Simulation summary

crystal	system	theory	remark	length of the new C-F bond in the product (shorter of two) [Å]	length of the new C-F bond in the product (longer of two) [Å]
H-terminated diamond(100)-(2×1) with one H per dimer atom	etch step (*C)2(*CH)CH + F2(g) → (*C)(*CH)CHF + *CF (F2 breaking the C-C back bond), cell area 1.01 nm²	r2SCAN+rVV10	other bonds change too	1.39	1.42